Formula & Space group & System & Method & Remark & Result \\
\hline
amorphous phase of In-Ga-Zn-O with 10:1:1 cation stoichiometry & - & O atom (bonded to 3 In and 1 Ga; 2.70 Å from the defect) at an O vacancy holding two H (charge +2; as one H on metal and a hydroxyl; the missing O was bonded to 3 In and 1 Ga; nearest metals Ga at 1.8 Å, In at 2.2 Å, In at 2.5 Å, In at 2.8 Å and In at 3.6 Å) & r2SCAN & not checked against measurements; a learned potential made the glass; includes a lasting rearrangement of the glass; without the cell's charged background, about 0.2 eV higher per unit of positive charge; with the core hole its sign may differ & initial-state O 1s binding-energy shift (relative to its element's mean in the defect-free film) 0.11 eV; initial-state O 1s binding-energy shift (relative to the same atom without the defect) 0.06 eV \\
the aqueous oxidation of the Si-H bond of SiF3-H by peracetic acid with HF & - & 3 further explicit waters, etchant at 1 mol/L, its parts already together, an alternative to the lowest path found, multistep oxidation & r2SCAN-D4/SMD//B3LYP-D4 & this method missed its lab check & Gibbs energy barrier at 25 °C (largest rise from the reactants or any minimum reached first) 26.5 kJ/mol \\
Ru (ruthenium metal) & No. 194 & ordered substitutional alloy with W occupying 1/16 of the Ru sites, charge-neutral Ru$_{15}$W cell with P$\bar{6}$m2 symmetry, under [0001] uniaxial tensile stress, remaining stresses zero & r2SCAN & - & transverse strain (perpendicular to the load and to [2-1-10], at 14.1% tensile strain) -2.6 %; transverse strain (perpendicular to the load and to [2-1-10], at 14.4% tensile strain) -2.6 %; transverse strain (perpendicular to the load and to [2-1-10], at 15% tensile strain) -2.8 % \\
dissociation SiH$_{3}$Cl* → SiH$_{3}$* + Cl* on the mixed Ru/Si-terminated RuSi(110) surface (CsCl structure) precovered with 6.2 CO per nm² & - & A = 0.97 nm² & r2SCAN+rVV10//rev-vdW-DF2 & the same calculation in rev-vdW-DF2 missed its lab check on clean surfaces' barriers; the surface itself rearranges & reverse activation barrier from the separately adsorbed products 0.86 eV \\
zinc-blende ZnS & - & interstitial arsenic diffusion, path: the lowest for long-range travel, charge -1 & HSE06 & not checked against measurements & migration barrier 0.54 eV \\
non-crystalline LaAlO$_{3}$ & - & reaction Al-O + CH3OH → Al-OCH3 + H-O of one molecule with one Al-O bond, typical-bond average, N = 3 & r2SCAN on r2SCAN+rVV10 geometries & the same calculation in r2SCAN+rVV10 missed its lab check on reaction energies; a learned potential made the glass; the search is unsure in glasses with a metal; many such bonds gave no path; at some sites the attacked bond doesn't fully break & reaction energy (from the free gas and the empty glass, negative if favourable) 2.53 eV \\
SiF4 adsorbed on Si/Ti-terminated C54-TiSi2(131) (axes a < b < c) & - & - & optB88-vdW//rev-vdW-DF2 & the same calculation in rev-vdW-DF2 missed its lab check on binding energies & harmonic free energy of adsorption at 10 Pa (200 °C) 0.52 eV; harmonic free energy of adsorption at 10 Pa (300 °C) 0.74 eV; harmonic free energy of adsorption at 10 Pa (400 °C) 0.96 eV \\
AlN (aluminum nitride) & - & substitutional gallium on the aluminum site adjacent to substitutional calcium on the aluminum site (Ga$_{\mathrm{Al}}$–Ca$_{\mathrm{Al}}$), charge 0, spin 1/2, about C1 symmetry, nucleus: Ga with 4 N at 1.91 to 1.95 Å, part of the defect, 1.95 Å from the atom with the most spin & PBEsol on HSE06 geometries & - & quadrupole coupling eQVzz/h of ⁶⁹Ga 14.9 MHz; net spin on the atom (in its Voronoi cell) -0.003 electrons \\
perovskite-type PbTiO$_{3}$ & - & P1 film in (110) orientation, strained 0% along both in-plane directions & r2SCAN+rVV10 & not checked against measurements & effective coordination number of Ti 4.9; largest displacement of Ti from its ideal site 0.30 Å; largest displacement of O from its ideal site 0.02 Å \\
α-AlF$_{3}$(01$\bar{1}$2) at its sixfold-coordinated site & - & ligand transfer F* + Si(CH3)3(NMe2) → NMe2* + SiF(CH3)3, which hands NMe2 to a top Al atom (originally bonded to 6 F), cell area 1.92 nm² & r2SCAN+rVV10 & - & zero-point correction to the activation barrier (from the adsorbed state) -0.03 eV; zero-point correction to the transition-state energy (relative to the separated reactants) -0.02 eV; zero-point correction to the adsorption energy before reaction 0.01 eV; zero-point correction to the reaction energy (from the separated reactants to the separated products) -0.01 eV \\
oxygen vacancy (V_O) close to the interface of arsenic-terminated GaAs(001) with Al$_{2}$O$_{3}$ & - & a-Al$_{2}$O$_{3}$ region, 4.7 Å from interface 1 (top face of As-terminated GaAs(001) facing Al$_{2}$O$_{3}$), 2-fold coordinated to Al & r2SCAN & one site in one model; shallow levels aren't counted & stable charge across the gap of GaAs 0.00 e \\
amorphous In-Ga-O with In:Ga = 1:2 & - & O atom (bonded to 1 In and 2 Ga; 3.91 Å from the defect) at an O vacancy (charge +2; the missing O was bonded to 2 In and 1 Ga; nearest metals Ga at 2.0 Å, In at 2.1 Å, In at 2.5 Å, In at 3.0 Å and In at 3.2 Å) & LAK on r2SCAN geometries & such values missed their lab check; a learned potential made the glass & quadrupole coupling C_Q of ¹⁷O 3.61 MHz \\